formula & system & method & remark & result \\
\hline
SiO$_2$(101) surface (α-cristobalite) bearing 4.9 OH/nm² as single silanols & reaction O-MoOCl3* + H2O → O-MoCl3(OH)2* (addition across a double bond; following O-H* + MoOCl4 → O-MoOCl3* + HCl; the grafted Mo is bonded to one O of the surface), periodic surface cell, 1.63 nm² & transition-state theory on RPBE//r2SCAN+rVV10 & not checked against measurements; a higher saddle may lie on the way & lg(k/s⁻¹), adsorbed state → TS, at 300 °C -0.8; lg(k/s⁻¹), adsorbed state → TS, at 400 °C 1.1 \\
non-crystalline Si$_3$N$_4$ with 4.3 surface NH$_2$ and 4.3 surface NH per square nanometer & reaction [C5HF6O2]* + Ru(tmm)(CO)3 → [C5HF6O2]Ru(tmm)(CO)2* + CO (Ru(tmm)(CO)3 = tricarbonyl(trimethylenemethane)ruthenium) at a full inhibitor layer of hexafluoroacetylacetone (enol) (bound by Hhfac + NH2* → C5HO2F6* + NH3; 1.7 per nm²), less one molecule per cell,, 1.16 nm² periodic slab, gas held at 10 Pa & transition-state theory on r2SCAN+rVV10 & not checked against measurements; its edge-sharing tetrahedra may be unusually reactive; one patch of a glass that a learned potential made; the slab has a lower form; with estimated vibrations & log10 of the forward prefactor in s⁻¹ at 250 °C, with the adsorbed state as the initial state 13.0; log10 k$_{fwd}$ (k$_{fwd}$ in s⁻¹, adsorbed reactant) at 250 °C -5.8 \\